formula  space group  theory  remark  result
BaSnBi  Cmcm  r2SCAN+rVV10  -  volume per atom 35.2 Å³ per atom
tetragonal TaCuAl2  No. 123  DFT (r2SCAN)  metallic, and in good metals electrons carry most of the heat  Wiedemann–Franz estimate of κe at room temperature 98 W/(m K); K/G 1.58; longitudinal sound velocity 5.82 km s⁻¹; sound velocity vT (shear mode) 3.41 km s⁻¹; average acoustic velocity 3.78 km s⁻¹; Debye temperature 460 K; theoretical minimum κL 1.2 W/(m K)
Ta10W  C2/m  DFT (r2SCAN)  -  ε2 at 3 eV excluding the intraband (Drude) term 16; ε2 at 5 eV excluding the intraband (Drude) term 15
hexagonal ordered TiPdIn0.5Ga0.5  No. 187  DFT (r2SCAN)  -  ΔHf -0.56 eV/atom
LaAgPoS  R-3m  r2SCAN shifted to the HSE06 gap+SOC  -  theoretical offset of the absorption onset above the band gap 0.24 eV; energy at which direct absorption first reaches 10 per micrometre 1.98 eV; 589 nm absorption coefficient due to k-conserving transitions 15 per μm; η_max of an ideal 0.5 μm thick solar cell (direct transitions only) 25.1 %
tetragonal AgGaSnS4  No. 82  r2SCAN+rVV10  -  ΔHf -0.54 eV/atom
tetragonal Rb2PdH4  No. 136  DFT (r2SCAN)  -  energy separation between the two highest valence bands 0.00 eV
orthorhombic Y5Pt2In4  No. 55  DFT (r2SCAN)  -  4d-projected electron count per Y site in the occupied bands 2.1; band center ε_4d − EF of occupied Y states -2.36 eV; 5d-projected electron count per Pt site in the occupied bands 8.9; band center ε_5d − EF of occupied Pt states -3.65 eV; 5s-projected electron count per In site in the occupied bands 1.2; band center ε_5s − EF of occupied In states -5.82 eV